Calculated properties

[DFT-PBEsol] Zr3LuN4 [Cmmm, No. 65]: bulk elastic modulus = 250 GPa
[PET-OMAD-S (machine-learned potential)] Cd3MgSe4 [P-43m, No. 215]: bulk elastic modulus = 49 GPa
[PET-OMAD-S (machine-learned potential)] LiLaAg2 [R-3m]: bulk elastic modulus = 49 GPa
[rigid-ion Morse (force field)] SrCa2O3 [P-3m1, No. 164]: bulk elastic modulus = 103 GPa
[MACE-MPA-0 (machine-learned potential)] NaCs2AsBr2Cl4 [I4/mmm, No. 139]: bulk elastic modulus = 16 GPa
[DFT-PBEsol] Ru3Hf3BP2 [P-62m, No. 189]: bulk elastic modulus = 240 GPa
[DFT-PBEsol] GaIn2Zn3Pd3Rh3 [Cmm2, No. 35]: bulk elastic modulus = 173 GPa
[PET-OMAD-S (machine-learned potential)] AgYSrSe3 [Cmcm, No. 63]: bulk elastic modulus = 47 GPa
[SevenNet-0 (machine-learned potential)] Hf2SiN4 [P-3m1, No. 164] (remark: doubtful: the cell is unstable against strain in DFT): bulk elastic modulus = 167 GPa
[DFT-PBEsol] LiTiPdGa [F-43m]: bulk elastic modulus = 130 GPa
[PET-OMat-S (machine-learned potential)] InPtRhZr [I-4m2, No. 119]: bulk elastic modulus = 161 GPa
[GAM] NaK2OBr [P4/mmm, No. 123]: bulk elastic modulus = 22 GPa
[rVV10] W3TaSe7Te [P3m1, No. 156]: bulk elastic modulus = 50 GPa
[SevenNet-l3i5 (machine-learned potential)] Ba4SbTe2Cl [I4/mmm, No. 139]: bulk elastic modulus = 27 GPa
[DFT-PBEsol] ZrAgSe2 [P-3m1, No. 164]: bulk elastic modulus = 88 GPa
[MACE-MPA-0 (machine-learned potential)] Al4Mo [I4/m, No. 87] (remark: doubtful: the cell is unstable against strain in DFT): bulk elastic modulus = 151 GPa
[DFT-PBEsol] GaCuAg2F6 [C2/m, No. 12]: bulk elastic modulus = 55 GPa
[DFT-PBEsol] CaLa2Se4 [Fd-3m]: bulk elastic modulus = 46 GPa
[PET-OMat-S (machine-learned potential)] AlGaB2As3P [Pm, No. 6]: bulk elastic modulus = 89 GPa
[DFT-PBEsol] Pd2YMg [P4/mmm, No. 123]: bulk elastic modulus = 100 GPa
[MACE-MPA-0 (machine-learned potential)] Sc2Te [P4/nmm]: bulk elastic modulus = 43 GPa
[PET-MAD-S 1.6 (machine-learned potential)] CuLiBa2 [P4/mmm, No. 123]: bulk elastic modulus = 16 GPa
[DFT-PBEsol] BiCuSr [I4_1md, No. 109]: bulk elastic modulus = 48 GPa
[DFT-PBEsol] Mo3NbHf [R3m, No. 160]: bulk elastic modulus = 216 GPa
[MACE-MPA-0 (machine-learned potential)] YFe2Ga2C [P4/mmm]: bulk elastic modulus = 136 GPa
[PET-MAD-S 1.6 (machine-learned potential)] Sc4InC2S [P-6m2]: bulk elastic modulus = 87 GPa
[DFT-PBEsol] Hf2SiGe [Amm2, No. 38]: bulk elastic modulus = 150 GPa
[PET-OMAD-S (machine-learned potential)] Zr4P3N [Pm-3m, No. 221]: bulk elastic modulus = 148 GPa
[DFT-PBEsol] Cd8SeTe7 [P-4m2, No. 115]: bulk elastic modulus = 42 GPa
[HSEsol] CuRhTe4 [P2/m, No. 10]: bulk elastic modulus = 43 GPa
[vdW-DF-cx] Ir4N [Pm-3m, No. 221]: bulk elastic modulus = 327 GPa
[DFT-PBEsol] HfSiC2 [Pmn2_1, No. 31]: bulk elastic modulus = 213 GPa